Relaxed structures from a DFT study of the Σ9 (114) twin boundary in B20 CoSi

They can include metastable forms and reference structures, such as a clean host or a free molecule. Learned potentials proposed many of the starting structures, and made any amorphous part.

One form of the boundary (96 Co and 96 Si atoms), relaxed in r2SCAN:
192
Lattice="6.1976 0 0 0 13.1471 0 0 0 25.332" pbc="T T T"
Co 0.447 0.12 0.024
Si 1.676 9.928 0.238
Co 1.072 3.95 0.438
Co 0.186 8.173 0.549
Co 5.756 10.789 0.506
Si 5.733 2.132 0.701
Si 5.137 4.786 0.787
Si 4.199 9.105 0.811
Co 3.525 3.035 1.077
Si 4.777 12.838 1.284
Co 2.635 0.548 1.546
Co 4.17 6.882 1.479
Co 3.298 11.1 1.566
Si 2.616 5.052 1.747
Si 2.052 7.727 1.792
Si 1.111 12.023 1.874
Co 0.42 5.956 2.11
Si 1.651 2.585 2.33
Co 1.142 9.838 2.494
Co 0.209 0.841 2.649
Co 5.693 3.439 2.575
Si 5.775 8.02 2.729
Si 5.195 10.702 2.844
Si 4.157 1.767 2.914
Co 3.558 8.957 3.075
Si 4.738 5.458 3.384
Co 4.213 12.729 3.507
Co 2.599 6.374 3.612
Co 3.207 3.754 3.681
Si 2.729 10.962 3.823
Si 1.006 4.658 3.922
Si 2.061 0.392 3.986
Co 0.455 11.837 4.248
Si 1.707 8.428 4.385
Co 1.033 2.506 4.599
Co 0.139 6.689 4.621
Si 4.221 7.589 4.643
Co 5.828 9.356 4.564
Si 5.716 0.75 4.838
Si 5.033 3.283 4.924
Co 3.573 1.536 5.205
Co 4.123 5.464 5.736
Si 1.993 5.991 5.83
Co 3.424 9.461 5.805
Si 1.248 10.399 5.819
Co 2.768 12.152 5.809
Si 4.989 11.269 5.947
Si 2.608 3.413 6.017
Co 0.242 4.389 6.244
Co 5.054 0.351 6.888
Si 4.542 7.576 6.898
Si 0.432 2.149 6.96
Co 5.909 9.356 7.141
Co 0.498 6.823 7.164
Si 1.017 12.749 7.168
Si 2.028 8.429 7.342
Co 2.625 1.335 7.484
Co 2.001 10.648 7.922
Co 3.562 3.831 8.027
Si 1.498 4.736 7.962
Si 5.125 5.451 8.123
Co 2.965 6.458 8.089
Si 3.501 12.437 8.142
Si 4.109 9.841 8.293
Co 5.741 11.587 8.531
Si 4.516 1.802 8.675
Co 0.451 0.931 8.998
Co 6.024 3.527 9.003
Co 5.134 7.692 9.052
Si 2.027 2.588 9.326
Si 0.461 9.553 9.272
Si 1.078 6.892 9.378
Co 2.676 8.645 9.637
Si 1.404 12.021 9.794
Co 2.889 0.604 10.096
Co 2.039 4.803 10.081
Co 3.54 11.151 10.08
Si 4.173 3.957 10.324
Si 3.591 6.609 10.313
Si 5.09 12.835 10.347
Co 5.778 5.706 10.663
Si 4.536 9.098 10.881
Co 5.106 1.88 10.973
Co 0.478 8.221 11.144
Co 6.009 10.85 11.147
Si 1.029 1.05 11.345
Si 0.448 3.668 11.285
Si 2.016 9.915 11.448
Co 2.658 2.786 11.652
Si 1.438 6.161 11.922
Co 2.001 12.117 12.047
Co 3.575 5.283 12.162
Co 2.923 7.915 12.208
Si 3.559 0.765 12.312
Si 4.14 11.287 12.4
Si 5.123 6.982 12.48
Co 5.75 13.028 12.69
Si 4.522 3.219 12.904
Co 5.125 9.197 13.104
Co 0.441 2.358 13.172
Co 6.012 4.974 13.215
Si 0.464 11.015 13.367
Si 1.999 4.042 13.477
Si 1.061 8.361 13.453
Co 2.673 10.113 13.743
Si 1.421 0.309 13.95
Co 2.027 6.265 14.145
Co 2.9 2.047 14.232
Co 3.563 12.599 14.212
Si 3.581 8.095 14.413
Si 5.086 1.124 14.54
Si 4.146 5.42 14.458
Co 5.777 7.191 14.776
Si 4.547 10.562 14.996
Co 5.056 3.309 15.16
Co 0.504 9.708 15.241
Co 5.988 12.306 15.315
Si 0.423 5.127 15.395
Si 1.003 2.445 15.51
Si 2.04 11.38 15.58
Co 2.64 4.191 15.741
Si 1.46 7.689 16.05
Co 1.984 0.418 16.173
Co 3.599 6.773 16.278
Co 2.991 9.393 16.347
Si 3.469 2.185 16.489
Si 5.192 8.489 16.588
Si 4.137 12.755 16.652
Co 5.743 1.31 16.914
Si 4.49 4.719 17.051
Co 0.369 3.791 17.23
Si 1.976 5.558 17.309
Co 6.058 6.458 17.287
Co 5.165 10.641 17.265
Si 0.482 12.397 17.504
Si 1.165 9.864 17.59
Co 2.624 11.611 17.871
Co 2.075 7.683 18.402
Co 3.429 0.995 18.475
Si 4.949 2.748 18.485
Co 2.774 3.686 18.471
Si 4.204 7.157 18.496
Si 1.209 1.878 18.613
Si 3.59 9.734 18.683
Co 5.956 8.758 18.91
Si 1.656 5.571 19.564
Si 5.766 10.998 19.626
Co 1.144 12.797 19.554
Si 5.181 0.398 19.834
Co 0.289 3.791 19.807
Co 5.699 6.324 19.83
Si 4.169 4.719 20.008
Co 3.572 11.812 20.15
Co 4.197 2.499 20.588
Si 4.699 8.411 20.628
Co 2.636 9.317 20.693
Si 2.696 0.71 20.808
Co 3.232 6.689 20.755
Si 1.073 7.696 20.789
Si 2.088 3.306 20.959
Co 0.457 1.56 21.197
Si 1.682 11.345 21.341
Co 1.064 5.455 21.718
Co 0.173 9.621 21.669
Co 5.747 12.216 21.664
Si 5.736 3.594 21.938
Si 5.12 6.255 22.044
Si 4.17 10.559 21.992
Co 3.521 4.502 22.303
Si 4.794 1.126 22.46
Co 2.658 1.996 22.746
Co 4.159 8.344 22.747
Co 3.308 12.543 22.762
Si 1.108 0.312 23.013
Si 2.606 6.538 22.979
Si 2.025 9.19 22.99
Co 0.42 7.442 23.329
Si 1.661 4.049 23.547
Co 1.091 11.267 23.639
Co 0.189 2.297 23.813
Co 5.719 4.926 23.81
Si 5.749 9.479 23.951
Si 5.169 12.097 24.011
Si 4.181 3.232 24.114
Co 3.539 10.362 24.318
Si 4.759 6.986 24.588
Co 4.197 1.03 24.713
Co 2.622 7.864 24.828
Co 3.274 5.232 24.874
Si 2.639 12.382 24.978
Si 2.057 1.86 25.066
Si 1.075 6.165 25.146

One form of the boundary (94 Co and 94 Si atoms), relaxed in r2SCAN:
188
Lattice="6.1976 0 0 0 13.1471 0 0 0 25.0326" pbc="T T T"
Co 0.429 0.113 0.008
Si 1.644 9.893 0.238
Co 1.045 3.955 0.416
Co 5.726 10.761 0.488
Co 0.155 8.149 0.578
Si 5.713 2.138 0.68
Si 5.105 4.795 0.779
Si 4.165 9.079 0.828
Co 3.503 3.04 1.048
Si 4.759 12.82 1.254
Co 2.618 0.544 1.513
Co 4.131 6.871 1.473
Co 3.282 11.08 1.547
Si 2.584 5.059 1.728
Si 2.025 7.721 1.832
Si 1.09 12.009 1.843
Co 0.366 5.955 2.109
Si 1.631 2.601 2.291
Co 5.678 3.462 2.546
Co 1.126 9.842 2.484
Co 0.199 0.845 2.597
Si 5.67 7.96 2.809
Si 5.169 10.646 2.837
Si 4.15 1.779 2.862
Co 3.546 8.92 3.094
Si 4.686 5.575 3.444
Co 4.203 12.731 3.457
Co 3.195 3.765 3.641
Co 2.536 6.322 3.595
Si 2.751 10.93 3.786
Si 2.055 0.395 3.916
Si 0.983 4.684 3.926
Co 0.436 11.841 4.173
Si 1.761 8.383 4.403
Co 1.028 2.509 4.54
Co 5.845 9.31 4.547
Co 0.11 6.688 4.716
Si 5.709 0.762 4.762
Si 5.034 3.304 4.857
Co 3.566 1.548 5.13
Co 4.079 5.398 5.669
Si 1.252 10.433 5.706
Co 2.772 12.196 5.734
Co 3.43 9.589 5.758
Si 2.612 3.446 5.905
Si 1.946 6.14 5.858
Si 5.008 11.314 5.868
Co 0.244 4.412 6.193
Si 4.739 7.647 6.211
Co 5.062 0.374 6.805
Si 0.439 2.169 6.863
Co 5.936 9.39 7.001
Si 1.982 8.421 7.148
Si 1.019 12.767 7.054
Co 2.646 1.34 7.379
Si 1.607 4.728 7.81
Si 5.161 5.548 7.798
Co 2.015 10.657 7.784
Co 3.635 3.841 7.882
Co 2.934 6.532 7.874
Si 3.52 12.432 8.025
Si 4.11 9.773 8.117
Co 5.766 11.593 8.408
Si 4.544 1.827 8.559
Co 6.064 3.583 8.824
Co 5.183 7.615 8.753
Co 0.476 0.95 8.873
Si 0.467 9.52 9.096
Si 2.06 2.609 9.197
Si 1.092 6.903 9.192
Co 2.701 8.631 9.468
Si 1.429 12.018 9.652
Co 2.074 4.824 9.929
Co 3.567 11.133 9.92
Co 2.909 0.612 9.957
Si 3.648 6.621 10.117
Si 4.216 3.991 10.165
Si 5.11 12.838 10.209
Co 5.818 5.734 10.506
Si 4.559 9.08 10.703
Co 5.134 1.902 10.818
Co 0.488 8.224 10.968
Co 6.025 10.837 10.985
Si 0.48 3.699 11.131
Si 1.055 1.067 11.2
Si 2.034 9.908 11.278
Co 2.697 2.811 11.5
Si 1.47 6.174 11.765
Co 2.023 12.117 11.885
Co 3.608 5.303 11.997
Co 2.954 7.915 12.04
Si 3.582 0.784 12.155
Si 4.161 11.283 12.23
Si 5.152 6.982 12.329
Co 5.769 13.034 12.524
Si 4.554 3.254 12.755
Co 5.153 9.192 12.933
Co 0.472 2.386 13.005
Co 6.043 4.998 13.094
Si 0.485 11.009 13.197
Si 2.033 4.068 13.344
Si 1.093 8.352 13.296
Co 2.694 10.107 13.564
Si 1.439 0.327 13.77
Co 2.066 6.276 13.989
Co 3.58 12.603 14.03
Co 2.916 2.067 14.063
Si 3.613 8.088 14.244
Si 4.173 5.426 14.348
Si 5.107 1.138 14.36
Co 5.831 7.192 14.625
Si 4.567 10.546 14.807
Co 5.071 3.306 15.001
Co 0.52 9.685 15.063
Co 5.999 12.302 15.113
Si 0.528 5.187 15.325
Si 1.029 2.501 15.353
Si 2.048 11.368 15.378
Co 2.652 4.227 15.611
Co 1.995 0.416 15.973
Si 1.512 7.572 15.96
Co 3.661 6.825 16.112
Co 3.003 9.382 16.157
Si 3.447 2.217 16.303
Si 5.215 8.463 16.442
Si 4.142 12.752 16.432
Co 5.761 1.306 16.689
Si 4.437 4.764 16.919
Co 0.353 3.837 17.063
Co 5.17 10.638 17.056
Co 6.087 6.459 17.233
Si 0.488 12.385 17.279
Si 1.164 9.843 17.373
Co 2.632 11.599 17.647
Co 3.425 0.951 18.25
Si 4.946 2.715 18.222
Co 2.118 7.749 18.185
Co 2.768 3.558 18.275
Si 1.19 1.833 18.384
Si 4.252 7.008 18.375
Si 3.586 9.702 18.422
Si 1.459 5.5 18.727
Co 5.954 8.735 18.709
Co 1.136 12.774 19.322
Si 5.759 10.978 19.379
Co 0.262 3.757 19.517
Si 5.179 0.381 19.57
Si 4.215 4.726 19.664
Co 3.551 11.807 19.896
Co 4.182 2.49 20.3
Si 1.036 7.599 20.314
Si 4.591 8.419 20.326
Co 3.263 6.615 20.39
Co 2.563 9.307 20.398
Si 2.677 0.715 20.542
Si 2.087 3.374 20.633
Co 0.431 1.554 20.925
Si 1.654 11.32 21.076
Co 1.014 5.532 21.269
Co 0.134 9.564 21.34
Co 5.721 12.197 21.389
Si 5.73 3.627 21.612
Si 5.105 6.244 21.708
Si 4.137 10.538 21.713
Co 3.497 4.516 21.985
Si 4.769 1.129 22.168
Co 2.63 2.014 22.436
Co 4.124 8.323 22.446
Co 3.288 12.535 22.473
Si 2.55 6.526 22.633
Si 1.088 0.31 22.725
Si 1.982 9.156 22.681
Co 0.38 7.414 23.022
Si 1.639 4.067 23.22
Co 1.063 11.245 23.335
Co 0.173 2.31 23.501
Co 5.71 4.923 23.484
Si 5.718 9.448 23.647
Si 5.143 12.08 23.716
Si 4.163 3.24 23.794
Co 3.501 10.336 24.017
Si 4.727 6.973 24.281
Co 4.174 1.03 24.401
Co 2.59 7.844 24.513
Co 3.243 5.232 24.557
Si 2.036 1.865 24.746
Si 2.615 12.363 24.671
Si 1.045 6.165 24.845

One form of the boundary (94 Co and 94 Si atoms), relaxed in r2SCAN:
188
Lattice="6.1976 0 0 0 13.1471 0 0 0 25.1264" pbc="T T T"
Si 0.96 10.626 0.096
Co 0.382 4.679 0.301
Co 5.68 8.867 0.367
Co 5.028 11.489 0.366
Si 5.036 2.868 0.614
Si 4.457 5.503 0.634
Si 3.486 9.796 0.663
Co 2.845 3.765 0.976
Si 4.056 0.406 1.192
Co 3.496 7.593 1.284
Co 2.571 11.795 1.441
Co 1.928 1.271 1.454
Si 1.94 5.776 1.583
Si 1.351 8.42 1.621
Si 0.375 12.733 1.754
Co 5.947 6.675 1.95
Si 0.971 3.325 2.227
Co 0.376 10.506 2.307
Co 5.049 4.182 2.473
Co 5.67 1.567 2.55
Si 5.041 8.702 2.575
Si 4.438 11.362 2.675
Si 3.509 2.521 2.845
Co 2.816 9.596 2.939
Si 4.078 6.222 3.193
Co 3.48 0.353 3.44
Co 1.933 7.087 3.385
Co 2.631 4.474 3.577
Si 1.904 11.571 3.618
Si 1.351 1.217 3.797
Si 0.425 5.461 3.878
Co 5.897 12.474 4.032
Si 0.954 9.085 4.254
Co 5.012 10.023 4.41
Co 0.404 3.277 4.45
Co 5.697 7.407 4.478
Si 3.533 8.355 4.7
Si 5.046 1.306 4.818
Si 4.497 4.085 4.958
Si 4.007 12.067 5.327
Co 2.803 2.385 5.368
Co 3.421 6.238 5.375
Co 1.873 12.881 5.365
Co 2.529 10.247 5.492
Si 1.89 4.447 5.754
Si 0.298 10.995 5.827
Si 5.231 6.81 6.537
Co 5.223 2.537 6.617
Co 5.752 12.97 6.627
Co 0.435 8.813 6.657
Si 1.137 1.613 6.764
Co 1.158 6.219 6.753
Si 2.622 7.882 6.951
Si 2.011 11.942 7.282
Co 3.338 0.699 7.357
Si 3.423 3.462 7.489
Si 5.942 4.659 7.763
Co 3.604 5.705 7.813
Co 2.8 9.948 7.887
Si 4.871 9.148 8.039
Si 4.348 11.764 8.013
Co 0.286 10.865 8.318
Si 5.251 1.068 8.51
Co 5.815 7.053 8.682
Co 0.437 2.79 8.838
Co 1.15 0.181 8.853
Si 1.747 6.14 8.99
Si 1.151 8.816 8.985
Si 2.587 1.841 9.184
Co 3.381 7.934 9.371
Co 2.779 4.021 9.658
Si 2.125 11.272 9.693
Co 4.285 10.421 9.913
Co 3.624 13.049 9.898
Si 4.293 5.881 9.962
Si 4.876 3.267 10.14
Si 5.819 12.105 10.196
Co 0.295 5.005 10.33
Si 5.24 8.364 10.616
Co 5.804 1.162 10.789
Co 1.167 7.49 10.842
Si 1.168 2.99 11.034
Co 0.517 10.112 10.955
Si 1.745 0.319 11.166
Si 2.711 9.178 11.215
Co 3.352 2.09 11.422
Si 2.14 5.447 11.599
Co 4.265 4.596 11.871
Co 3.611 7.187 11.928
Co 2.716 11.391 11.876
Si 4.267 0.055 12.12
Si 5.82 6.272 12.187
Si 4.847 10.552 12.215
Co 0.268 12.302 12.503
Si 5.238 2.521 12.66
Co 1.17 1.658 12.929
Co 0.517 4.28 12.931
Co 5.816 8.468 12.864
Si 2.711 3.351 13.226
Si 1.741 7.644 13.197
Si 1.162 10.279 13.177
Co 3.353 9.382 13.539
Co 2.702 5.554 13.847
Si 2.142 12.741 13.756
Co 3.626 1.352 14.004
Co 4.27 11.876 14.017
Si 4.258 7.371 14.147
Si 4.847 4.727 14.185
Si 5.823 0.415 14.317
Co 0.25 6.472 14.513
Si 5.227 9.823 14.79
Co 5.821 2.641 14.87
Co 1.149 8.965 15.036
Si 1.157 4.446 15.138
Co 0.527 11.58 15.114
Si 1.759 1.786 15.238
Si 2.688 10.626 15.408
Co 3.382 3.552 15.502
Si 2.12 6.925 15.756
Co 4.265 6.06 15.948
Co 2.718 12.794 16.003
Co 3.566 8.673 16.141
Si 4.294 1.577 16.181
Si 5.772 7.686 16.442
Si 4.847 11.93 16.36
Co 0.301 0.673 16.595
Si 5.244 4.062 16.817
Co 1.185 3.124 16.973
Co 0.5 5.74 17.041
Co 5.793 9.87 17.013
Si 2.664 4.792 17.263
Si 1.152 11.841 17.381
Si 1.701 9.062 17.522
Co 4.324 0.266 17.928
Si 2.191 1.081 17.89
Co 2.777 6.909 17.938
Co 3.395 10.762 17.931
Co 3.669 2.9 18.055
Si 4.308 8.7 18.317
Si 5.899 2.152 18.391
Si 0.967 6.337 19.101
Co 0.446 0.178 19.19
Co 5.763 4.334 19.22
Co 0.975 10.61 19.18
Co 5.04 6.928 19.317
Si 5.061 11.534 19.328
Si 3.576 5.265 19.514
Si 4.187 1.205 19.845
Co 2.86 12.448 19.92
Si 2.775 9.685 20.052
Si 0.255 8.488 20.326
Co 2.593 7.442 20.376
Co 3.397 3.199 20.451
Si 1.85 1.383 20.576
Si 1.327 3.999 20.602
Co 5.911 2.282 20.881
Si 0.946 12.079 21.073
Co 0.383 6.094 21.245
Co 5.761 10.357 21.402
Co 5.048 12.967 21.416
Si 5.046 4.331 21.548
Si 4.451 7.007 21.554
Si 3.611 11.306 21.747
Co 2.816 5.213 21.935
Co 3.418 9.126 22.221
Si 4.073 1.875 22.256
Co 2.574 0.098 22.461
Co 1.913 2.726 22.476
Si 1.904 7.266 22.526
Si 1.321 9.88 22.703
Si 0.378 1.042 22.759
Co 5.902 8.142 22.893
Si 0.958 4.783 23.179
Co 5.031 5.657 23.406
Co 0.393 11.985 23.352
Co 5.68 3.035 23.518
Si 5.03 10.157 23.597
Si 4.452 12.829 23.729
Si 3.487 3.969 23.778
Co 2.846 11.057 23.985
Si 4.058 7.7 24.162
Co 3.481 1.756 24.439
Co 1.932 8.551 24.434
Co 2.587 5.96 24.491
Si 1.931 13.092 24.683
Si 1.351 2.595 24.778
Si 0.378 6.875 24.75
Co 5.929 0.845 25.066

One form of the boundary (96 Co and 96 Si atoms), relaxed in r2SCAN:
192
Lattice="6.1976 0 0 0 13.1471 0 0 0 25.5055" pbc="T T T"
Si 2.45 6.455 0.029
Co 1.874 0.514 0.172
Co 0.964 4.721 0.327
Co 0.326 7.302 0.272
Si 0.337 11.816 0.441
Si 5.937 1.36 0.513
Si 4.967 5.642 0.61
Co 4.329 12.731 0.797
Si 5.558 9.34 1.057
Co 4.966 3.455 1.228
Co 3.424 10.205 1.297
Co 4.068 7.606 1.382
Si 3.421 1.629 1.463
Si 2.833 4.293 1.588
Si 1.881 8.536 1.639
Co 1.21 2.543 1.85
Si 2.459 12.269 2.037
Co 0.319 0.01 2.262
Co 1.862 6.356 2.297
Co 0.993 10.521 2.353
Si 0.314 4.558 2.577
Si 4.999 11.445 2.574
Si 5.928 7.182 2.651
Co 4.294 5.441 2.969
Si 5.548 2.077 3.094
Co 4.067 0.307 3.307
Co 3.403 2.933 3.345
Co 4.983 9.266 3.309
Si 1.855 1.24 3.602
Si 3.438 7.477 3.66
Si 2.829 10.077 3.722
Co 1.246 8.348 3.951
Co 1.886 12.159 4.247
Si 2.428 4.985 4.288
Co 0.944 3.26 4.496
Co 0.303 5.879 4.492
Si 0.383 10.404 4.636
Si 5.928 12.97 4.581
Si 4.964 4.153 4.76
Co 4.418 11.317 4.805
Co 4.944 1.903 5.269
Si 5.615 8.023 5.363
Si 3.38 0.211 5.523
Si 2.794 2.679 5.648
Co 4.025 6.157 5.593
Co 3.516 8.816 5.625
Si 1.874 7.083 5.741
Co 1.209 0.946 5.766
Co 1.797 4.863 6.685
Si 3.578 10.948 6.716
Si 0.243 2.857 6.834
Co 5.761 10.15 6.755
Si 1.119 11.928 6.822
Co 4.252 3.817 6.908
Si 5.828 5.701 6.884
Co 5.125 12.814 6.893
Si 0.553 8.193 7.592
Co 2.749 7.259 7.781
Co 2.02 9.962 7.881
Co 1.29 0.976 8.03
Si 4.261 8.91 8.047
Si 3.385 0.186 8.222
Si 2.71 2.821 8.158
Co 4.999 1.898 8.453
Si 3.666 5.262 8.489
Co 5.977 4.352 8.752
Co 4.335 11.154 8.818
Co 5.226 6.976 8.879
Si 1.275 6.024 9.088
Si 0.23 10.362 9.13
Si 5.879 12.985 9.102
Co 1.886 12.092 9.485
Si 0.648 2.353 9.7
Co 1.244 8.23 9.791
Co 2.799 1.464 10.026
Co 2.13 4.111 9.991
Si 2.765 10.046 10.092
Si 4.347 3.164 10.213
Si 3.37 7.412 10.154
Co 4.98 9.162 10.464
Si 3.744 12.529 10.718
Co 4.336 5.339 10.806
Co 5.214 1.155 11.004
Co 5.871 11.654 10.967
Si 5.885 7.136 11.118
Si 0.257 4.534 11.194
Si 1.217 0.211 11.285
Co 1.89 6.271 11.507
Si 0.644 9.59 11.728
Co 1.217 2.437 11.914
Co 2.773 8.73 11.979
Co 2.122 11.336 12.023
Si 2.784 4.256 12.188
Si 3.36 1.61 12.267
Si 4.324 10.411 12.307
Co 4.976 3.37 12.538
Si 3.748 6.692 12.781
Co 4.324 12.633 12.925
Co 5.871 5.845 13.024
Co 5.234 8.426 13.08
Si 5.861 1.331 13.194
Si 0.26 11.787 13.266
Si 1.231 7.505 13.363
Co 1.869 0.416 13.55
Si 0.64 3.807 13.81
Co 2.774 2.942 14.05
Co 1.231 9.692 13.981
Co 2.13 5.541 14.135
Si 2.777 11.518 14.216
Si 3.364 8.854 14.34
Si 4.316 4.612 14.392
Co 4.987 10.604 14.603
Si 3.738 0.878 14.79
Co 4.335 6.791 15.05
Co 5.878 13.137 15.014
Co 5.205 2.626 15.106
Si 1.198 1.703 15.327
Si 5.884 8.589 15.33
Si 0.269 5.966 15.404
Co 1.903 7.706 15.722
Si 0.649 11.071 15.847
Co 1.214 3.881 16.062
Co 2.795 10.214 16.097
Co 2.13 12.84 16.06
Si 2.759 5.67 16.413
Si 4.342 11.908 16.355
Si 3.369 3.07 16.475
Co 4.951 4.799 16.704
Co 4.312 0.988 17
Si 3.769 8.162 17.041
Co 5.895 7.268 17.245
Co 5.253 9.888 17.249
Si 0.27 0.177 17.334
Si 5.814 2.743 17.389
Si 1.234 8.994 17.513
Co 1.779 1.83 17.557
Co 1.254 11.244 18.021
Si 0.583 5.124 18.116
Co 2.173 6.99 18.346
Si 2.818 12.936 18.276
Co 2.681 4.332 18.377
Si 3.403 10.468 18.401
Si 4.324 6.064 18.493
Co 4.989 12.201 18.519
Co 4.4 8.284 19.438
Si 2.62 2.199 19.469
Co 0.436 2.997 19.508
Co 1.073 0.333 19.646
Si 5.079 1.219 19.575
Si 0.37 7.446 19.636
Si 5.954 10.29 19.587
Co 1.945 9.33 19.661
Si 5.645 4.954 20.345
Co 3.448 5.888 20.534
Co 4.177 3.185 20.633
Si 1.937 4.237 20.8
Co 4.908 12.171 20.782
Si 3.488 10.326 20.91
Si 2.813 12.961 20.975
Si 2.532 7.885 21.242
Co 1.199 11.249 21.206
Co 0.221 8.795 21.505
Co 1.863 1.993 21.571
Co 0.971 6.171 21.632
Si 4.923 7.123 21.841
Si 0.319 0.163 21.855
Si 5.968 2.785 21.883
Co 4.311 1.055 22.238
Co 4.954 4.917 22.544
Si 5.55 10.794 22.453
Co 4.067 9.036 22.743
Si 3.433 3.101 22.845
Co 3.398 11.683 22.779
Si 2.828 5.735 22.907
Si 1.85 9.983 22.966
Co 1.218 3.985 23.217
Si 2.453 0.618 23.471
Co 1.862 7.808 23.559
Co 0.326 1.493 23.72
Co 0.984 11.993 23.756
Si 0.312 6.011 23.87
Si 5.941 8.613 23.947
Si 4.981 12.936 24.038
Co 4.307 6.876 24.26
Si 5.554 3.557 24.481
Co 3.424 4.417 24.731
Co 4.981 10.71 24.667
Co 4.075 1.811 24.776
Si 3.413 8.891 24.941
Si 2.837 11.537 25.02
Si 1.874 2.736 25.06
Co 1.222 9.777 25.291

The cleaved cell (96 Co and 96 Si atoms, net moment 19.8 μB), relaxed in r2SCAN:
192
Lattice="6.1976 0 0 0 13.1471 0 0 0 38.332" pbc="T T F"
Si 4.577 7.609 6.836
Co 5.259 0.424 7.068
Si 0.589 2.266 7.231
Co 0.466 6.774 7.176
Co 6.047 9.323 7.23
Si 2.023 8.444 7.32
Si 1.14 12.626 7.354
Co 2.664 1.243 7.73
Si 1.337 4.731 7.751
Co 3.479 3.835 8.084
Co 2.924 6.492 8.15
Co 2.001 10.598 8.086
Si 3.57 12.348 8.065
Si 5.103 5.483 8.203
Si 4.121 9.812 8.227
Si 4.574 1.837 8.724
Co 5.763 11.535 8.659
Co 5.112 7.676 9.105
Co 0.492 0.905 9.192
Co 5.991 3.549 9.169
Si 2.004 2.601 9.413
Si 1.047 6.881 9.398
Si 0.456 9.509 9.361
Co 2.716 8.646 9.713
Si 1.429 12 9.896
Co 2.007 4.801 10.057
Co 3.566 11.154 10.125
Co 2.888 0.6 10.261
Si 4.126 3.971 10.377
Si 3.571 6.584 10.352
Si 5.098 12.829 10.45
Co 5.771 5.707 10.734
Si 4.553 9.069 10.947
Co 5.075 1.873 11.069
Co 0.478 8.203 11.226
Co 5.983 10.842 11.238
Si 0.451 3.682 11.377
Si 1.023 1.044 11.474
Si 2.018 9.885 11.523
Co 2.678 2.797 11.735
Si 1.434 6.15 11.981
Co 2.023 12.077 12.131
Co 3.549 5.271 12.224
Co 2.923 7.894 12.281
Si 3.572 0.765 12.439
Si 4.152 11.279 12.51
Si 5.11 6.971 12.555
Co 5.768 13.015 12.804
Si 4.52 3.224 13.004
Co 5.126 9.186 13.184
Co 0.443 2.361 13.261
Co 6.003 4.976 13.294
Si 1.06 8.348 13.536
Si 0.467 10.999 13.463
Si 1.992 4.042 13.573
Co 2.672 10.104 13.824
Si 1.423 0.306 14.061
Co 2.022 6.262 14.223
Co 2.897 2.042 14.331
Co 3.563 12.589 14.314
Si 4.14 5.42 14.541
Si 3.578 8.084 14.494
Si 5.087 1.121 14.645
Co 5.776 7.182 14.863
Si 4.545 10.55 15.089
Co 5.056 3.308 15.246
Co 0.498 9.695 15.328
Co 5.99 12.3 15.416
Si 0.424 5.122 15.481
Si 1 2.437 15.613
Si 2.036 11.367 15.665
Co 2.637 4.186 15.829
Si 1.459 7.679 16.135
Co 1.983 0.401 16.284
Co 3.597 6.767 16.368
Co 2.988 9.386 16.429
Si 3.469 2.182 16.584
Si 5.18 8.481 16.669
Si 4.139 12.744 16.747
Co 5.733 1.304 17.026
Si 4.483 4.719 17.142
Co 0.364 3.797 17.324
Si 1.982 5.552 17.406
Co 6.065 6.458 17.403
Co 5.159 10.629 17.362
Si 0.477 12.38 17.612
Si 1.158 9.844 17.676
Co 2.625 11.6 17.956
Co 2.072 7.69 18.486
Co 3.398 0.973 18.573
Si 4.934 2.761 18.58
Co 2.77 3.687 18.566
Si 4.193 7.139 18.596
Si 1.198 1.9 18.7
Si 3.571 9.705 18.768
Co 5.942 8.735 18.992
Si 1.644 5.588 19.658
Si 5.758 10.989 19.697
Co 1.145 12.829 19.668
Si 5.178 0.43 19.901
Co 0.282 3.795 19.916
Co 5.694 6.332 19.939
Si 4.158 4.731 20.103
Co 3.556 11.821 20.236
Co 4.199 2.514 20.69
Si 4.696 8.415 20.727
Co 2.639 9.321 20.799
Si 2.696 0.725 20.915
Co 3.226 6.697 20.86
Si 1.067 7.705 20.892
Si 2.093 3.328 21.056
Co 0.437 1.562 21.294
Si 1.681 11.346 21.444
Co 5.737 12.232 21.709
Co 1.061 5.465 21.818
Co 0.165 9.633 21.761
Si 5.728 3.614 22.042
Si 4.169 10.553 22.093
Si 5.114 6.267 22.154
Co 3.519 4.517 22.408
Si 4.782 1.145 22.557
Co 2.648 2.006 22.842
Co 3.325 12.543 22.847
Co 4.156 8.348 22.854
Si 1.105 0.321 23.115
Si 2.603 6.552 23.085
Si 2.017 9.195 23.095
Co 0.418 7.454 23.44
Si 1.662 4.062 23.646
Co 1.081 11.281 23.733
Co 0.189 2.306 23.903
Co 5.724 4.938 23.915
Si 5.744 9.483 24.055
Si 5.16 12.096 24.115
Si 4.182 3.244 24.211
Co 3.528 10.363 24.426
Si 4.761 7.001 24.695
Co 4.184 1.034 24.802
Co 2.618 7.875 24.943
Co 3.285 5.249 24.974
Si 2.626 12.38 25.076
Si 2.054 1.867 25.161
Si 1.08 6.183 25.253
Co 0.433 0.124 25.449
Si 1.657 9.924 25.682
Co 1.087 3.965 25.868
Co 5.736 10.782 25.936
Co 0.179 8.174 26.021
Si 5.733 2.142 26.115
Si 5.157 4.804 26.217
Si 4.186 9.102 26.269
Co 3.541 3.045 26.507
Si 4.75 12.829 26.695
Co 4.193 6.908 26.927
Co 2.61 0.548 26.966
Co 3.275 11.077 27.002
Si 2.644 5.074 27.157
Si 2.048 7.754 27.271
Si 1.077 12.026 27.299
Co 0.451 5.989 27.571
Si 1.665 2.587 27.753
Co 5.721 3.435 27.992
Co 1.085 9.848 27.952
Co 0.169 0.853 28.067
Si 4.162 1.785 28.343
Si 5.743 8.002 28.265
Si 5.143 10.644 28.282
Co 3.545 8.856 28.596
Si 4.797 5.525 28.792
Co 4.184 12.748 28.913
Co 3.298 3.8 29.044
Co 2.655 6.376 29.013
Si 2.653 10.906 29.197
Si 1.104 4.682 29.329
Si 1.987 0.429 29.406
Co 0.356 11.869 29.648
Co 1.05 2.5 29.962
Si 1.702 8.422 30.028
Co 5.778 9.349 30.083
Co 0.23 6.679 30.186
Si 5.634 0.758 30.32
Co 3.523 1.609 30.532
Si 5.103 3.223 30.515
Si 4.255 7.657 30.608
Co 4.249 5.393 30.943
Si 4.762 11.367 30.919
Co 3.308 9.651 31.039
Co 2.706 12.156 30.97
Si 2.631 3.594 31.29
Si 1.217 10.472 31.315
Si 2.147 6.083 31.384
Co 0.446 4.571 31.496
